{"compound": "scheelite-type YVO4", "system": "(112) facet", "method": "r2SCAN", "specific surface energy [J/m²]": 1.0}
{"compound": "Co24Al5", "space_group": "I-43m", "system": "(211) facet", "method": "r2SCAN", "specific surface energy [J/m²]": 2.3}